orthorhombic YFeGe2 in #63 was studied in MACE-MPA-0 (machine-learned potential), where its volume per atom equals 18.5 Å^3/atom.
Within PBEsol, monoclinic CuMn3Ag2 in #6 is found to have a volume per atom of 14.2 Å^3/atom.